With HSE06, we obtain for the nitrogen vacancy with an added hydrogen atom near the interface of SiO2 deposited on the polar faces of GaN (interface 2 (SiO2 on N-polar GaN(000-1)), 5.9 Å into the GaN) (remark: one site in one model; a metastable level; the passivant doesn't stay bonded at the defect; this method missed its lab check) an E(+2/+1) − E_V, with E_V of GaN of 2.51 eV.

With HISS, we obtain for a Ga vacancy near the HfO2/GaN(0001) interface (6.1 Å into GaN from interface 1, Ga-polarity (0001) face of GaN touching HfO2, 4 bonds to N) (remark: one site in one model; the same calculation in HSE06 missed its lab check) an E(0/-1) − E_V, with E_V of GaN of 1.80 eV.

Calculations on a Ga vacancy near the Al2SiO5/GaN(0001) interface (6.1 Å into GaN from interface 1, Ga-polarity (0001) face of GaN touching Al2SiO5, 4 bonds to N) with HSE06 (remark: one site in one model; a metastable level; the defect moves or rebonds away from this site; not converged with the cell's size; this method missed its lab check) yield an E(+3/+2) − E_V, with E_V of GaN of 1.05 eV, an E_c − E(+3/+2), GaN of 2.16 eV, a +3/+2 CTL referenced to the VBM of amorphous Al2SiO5 of 1.84 eV and an E_C − E_t (+3/+2, a-Al2SiO5) of 3.88 eV.